DFT results

harmonic transition-state theory on r²SCAN+rVV10//rev-vdW-DF2 predicts that the reaction Ru(cyclo[C(CH2CH3)CCHCHCH])(dmpd)* → Ru(dmpd)* + cyclo[C(CH2CH3)CCHCHCH]* on Ru(10-15) (dmpd: 2,4-dimethylpentadienyl) (remark: the same calculation in rev-vdW-DF2 missed its lab check on barriers; an adsorbate's ring lies on the surface, and has nearly left its metal) has a 200 °C forward rate constant, log10(k/s⁻¹) of 1.9, a 300 °C forward rate constant, log10(k/s⁻¹) of 3.9 and a 400 °C forward rate constant, log10(k/s⁻¹) of 5.4.

HSE06-D3(BJ)//r²SCAN+rVV10 predicts that the etch step (*N)2(*NH)Zr(NH2) + HF(g) + H2O(g) → (*N)2(*NH)ZrF + H2O(g) + NH3(g) (HF replacing NH2, with H2O as the proton's relay; Zr in place of the reacting Si atom; the site also has a dative bond to *NH) on β-Si$_3$N$_4$(0001) surface with 6.0 NH$_2$ groups and 6.0 NH groups per nm² (1.50 nm² cell) (remark: r2SCAN+rVV10 missed its lab check on barriers; a barrierless path may exist; a higher saddle may lie on the way; the saddle covers only a later part of the step; the saddle may be that of another motion) has an activation barrier from an intermediate of 0.28 eV, an E$_{TS}$ (relative to separated reactants) of -2.10 eV and an effective barrier (largest energy rise from an earlier to a later state along the pathway, including desorption) of 1.03 eV.